Simulation summary

DFT (PBE) run on ordered Rb0.5Li0.5F (001) surface in C2/c, monoclinic, 7.7 Å thick film (remark: doubtful) finished: calculated bandgap energy = 5.63 eV